Calculated properties

formula; method; result
P4/mmm TaRu(111) on Pnma BaCu2S2(100); r2SCAN+rVV10; "shortest film–substrate distance 2.34 Å; interface dipole 0.348 eV"
Fm-3m Cu(111) on Pnnm In4Te3(010); r2SCAN+rVV10; "shortest film–substrate distance 2.56 Å; interface dipole 0.633 eV"
P212121 Ag2SiO3(011) on Fd-3m C(110); r2SCAN+rVV10; shortest film–substrate distance 1.43 Å
P63/mmc Mo2GaC (10-10)/Fm-3m BaS (100) junction; r2SCAN+rVV10; "shortest film–substrate distance 2.61 Å; interface dipole 1.57 eV"